Simulation summary

Compound & Symmetry & Case & Functional & Lowest zone-centre optic mode frequency (negative when imaginary) [cm^-1] \\
\hline
HfPd2 & I4/mmm & +1.6% biaxial strain in the (001) plane & DFT (PBE) & 121.7 \\
Ga2AlAs3 & P3m1 & -2.4% biaxial strain in the (10-10) plane, other dimensions held & GFN1-xTB (tight binding) & 38.28 \\